Simulation summary

formula; symmetry; method; ion-clamped dielectric constant (r²SCAN)
WF6; Pnma; DFT (r2SCAN); 2.30
TlV3O9; C2/c; DFT (r2SCAN); 3.85
Cu2ZnIn2S5; C2221; DFT (r2SCAN); 7.82
BaCaMgBi2; Cmc21; DFT (r2SCAN); 10.74
PtSnS; P213; DFT (r2SCAN); 17.99
Ba3Lu4O9; R3; DFT (r2SCAN); 4.01
Sn4SiSe6; Cc; DFT (r2SCAN); 10.16
Sr3P14; P21/c; DFT (r2SCAN); 7.12
NdTa3O9; P21/m; DFT (r2SCAN); 4.86
Ca4Al2Si2O11; R-3c; DFT (r2SCAN); 3.23
Sr4OF6; P42/nmc; DFT (r2SCAN); 2.30
ilmenite-type CuVO3; R-3; DFT (r2SCAN); 17.57
Y2HgO4; P-3m1; DFT (r2SCAN); 4.15
ordered ZnTe0.875S0.125; F-43m; DFT (r2SCAN); 7.65
Ca2Ti3O8; C2/m; DFT (r2SCAN); 4.45
GaNbO4; C2/m; DFT (r2SCAN); 4.21
GaS2; P-1; DFT (r2SCAN); 5.29
CsRbSnS3; C2/m; DFT (r2SCAN); 3.56
ordered Mg0.8Zn0.2O; I4/m; DFT (r2SCAN); 3.30
monoclinic InVO4; C2/m; DFT (r2SCAN); 3.85
MgInGaO4; R3m; DFT (r2SCAN); 3.68
Ba2TiOF6; Cc; DFT (r2SCAN); 2.69
LaBiAl2O6; Imm2; DFT (r2SCAN); 4.96
ordered CaTe0.75S0.25; P4/mmm; DFT (r2SCAN); 5.64